DFT results

Crystal  Symmetry  System  Theory  Remark  Result
cubic Mo₃Si  Pm3̄n  point defect Fe_Mo  optB86b-vdW on r2SCAN geometries  -  magnetic moment of Fe 1.53 μB
loss of H⁺ and H₂O from [Cu(C₃H₄N₂)₂(H₂O)₄]²⁺ to give [Cu(C₃H₄N₂)₂(OH)(H₂O)₂]⁺ in aqueous solution  -  ligand, in any protonation state: pyrazole  r2SCAN-D4/SMD//B3LYP-D4 with no outer waters and a literature proton hydration energy  the same calculation in ωB97M-V/SMD missed its lab check; the method's mean absolute error on like measurements is 4.0 log units  pKa at 25 °C 4.3
AlSb  F-43m  recoiling Al atom, bonded to 4 Sb, 144-atom cell at 0 K, kicked along [0.27 -0.77 1], 48° from pointing at a bonded neighbour, on a line that passes 1.1 Å from the Al atom 4.2 Å ahead, one trajectory after a recoil of 9.95 eV  r2SCAN molecular dynamics  -  kinetic energy of the struck atom (at 3.98 fs) 9.56 eV; kinetic energy of the struck atom (at 5.34 fs) 9.27 eV; kinetic energy of the struck atom (at 8.13 fs) 8.55 eV; kinetic energy of the struck atom (at 11.05 fs) 7.72 eV; kinetic energy of the struck atom (at 17.32 fs) 6.60 eV; kinetic energy of the struck atom (at 23.91 fs) 6.46 eV
reaction Si(OSiH₃)₃-OSiH₃ + HF + HCl (aq, Si-O cleavage, SiO₂ cluster model)  -  explicit solvation by 3 extra waters, 1 molar etchant in preassociated form, associative channel  ωB97M-V/C-PCM//B3LYP-D4  this method missed its lab check  Gibbs energy of the reactant complex relative to the separated reactants (25 °C) 36.8 kJ/mol; Gibbs energy of the first transition state relative to the separated reactants (Si-F forms and 2 H transfers, 25 °C) 75.8 kJ/mol; Gibbs energy of the first intermediate relative to the separated reactants (adduct, 25 °C) 83.1 kJ/mol; Gibbs energy of the second intermediate relative to the separated reactants (adduct, 25 °C) 55.6 kJ/mol; Gibbs energy of the third transition state relative to the separated reactants (Si-O breaks, 25 °C) 56.0 kJ/mol; Gibbs energy of the product complex relative to the separated reactants (25 °C) 32.1 kJ/mol
monoclinic HfO₂  P2₁/c  point defect Ni_Hf, defects with charge -2 and 2 unpaired electrons, no phonon scattering by free carriers, mean over crystal directions  PBEsol (partly with r2SCAN force constants) + T-matrix and Boltzmann transport  the same calculation in r2SCAN missed its lab check on dopants that give free carriers; the defect's scattering is probably a little low; leaves out scattering by the defect's spin or reorientation; the host's anharmonic force constants fit less well than usual  threshold defect concentration (lowering the lattice thermal conductivity at 300 K by 10%) 4.4e+19 cm⁻³; threshold defect concentration (lowering the lattice thermal conductivity at 300 K by 50%) 6.7e+20 cm⁻³
aqueous cleavage of the Si-O bond of SiH(SiH3)2-OH (a cluster model of silicon) by acid hydrolysis with H3O⁺  -  3 extra explicit H2O, [etchant] = 1 M, associative pathway  LC-ωPBE-D3(BJ)/SMD//B3LYP-D4  this method missed its lab check; the change with temperature is unreliable; probably too high, as the hydronium must stay beside the bond  log10 of the Eyring rate per bond in s⁻¹ (80 °C, 1 mol/L of etchant) 3.3; log10 of the Eyring rate per bond in s⁻¹ (160 °C, 1 mol/L of etchant) 3.4
zinc-blende InP  F4̄3m  point defect Ga_P, charge -1, spin 1/2, about C1 symmetry, nucleus: In with 3 P at 2.55 to 2.58 Å and 1 Ga at 2.68 Å, 2.68 Å from the atom with the most spin  PBEsol on HSE06 geometries  the isotropic part lacks core polarization  isotropic ¹¹⁵In hyperfine coupling a 802 MHz; axial ¹¹⁵In hyperfine coupling b (A∥ = a + 2b) 81.9 MHz
indium zinc oxide (amorphous, 5 In per 1 Zn)  -  In atom (neighbours O at 2.06, 2.10, 2.12, 2.14 and 2.32 Å; nearest metal In at 3.16 Å; 2.47 Å from the defect) at an O vacancy (charge +2; the missing O was bonded to 3 In; nearest metals In at 2.3 Å, In at 2.5 Å, In at 2.8 Å, In at 3.2 Å and In at 3.2 Å)  HSE06 ΔSCF on r2SCAN geometries  not checked against measurements; a learned potential made the glass; without the cell's charged background, about 0.2 eV higher per unit of positive charge  core-level In 3d binding-energy shift (relative to its element's mean in the defect-free film) 0.66 eV
F-43m InSb containing 9.0×10²⁰ cm⁻³ of Te_Sb defects (6.25% of Sb sites)  -  periodic doping, neutral charge state, lattice vectors held at pristine r2SCAN+rVV10 values, SOC off  LAK on r2SCAN geometries  not checked against measurements; the sampled k-points may miss some valleys  Fermi level above the conduction band edge 1.009 eV
amorphous 2:1:3 indium-gallium-zinc oxide  -  O atom (bonded to 2 In and 1 Ga at 1.90 to 2.10 Å), pristine, quenched model 6  r2SCAN with semicore states  such values missed their lab check; a learned potential made the glass  quadrupole coupling C_Q of ¹⁷O 5.19 MHz
the reaction Ru(acac)2(CO)2* → Ru(acac)(CO)2* + acac* on Ru(10-15) precovered with 5.9 CO per nm²  -  1.69 nm² cell, acac: acetylacetonate  RPBE//rev-vdW-DF2  any barrier to entering the layer is left out; DFT didn't follow the whole path  energy of the transition state relative to the gas-phase reactant 2.56 eV
bare α-Al2O3(0001)  -  surface Al atom (bonded to 4 O; 1.9 Å below the adsorbate-free surface's top heavy atom) beside the adsorbed product of the step SiCl3* → SiCl2* + Cl* (earlier: Si2Cl6 dissociates at its bond to SiCl3; SiCl3 = trichlorosilyl), coverage 0.73 per nm²  HSE06 ΔSCF on r2SCAN+rVV10 geometries  its lab check passed, but had no case like this; the product may have lower forms  core-level Al 2p3/2 binding-energy shift (relative to the substrate's own line) 1.19 eV